Computed values

r²SCAN predicts that orthorhombic CaMg$_2$MnSe$_4$ (Fmmm) has a maximum spin magnetic moment on a single atom of 4.483 μ_B.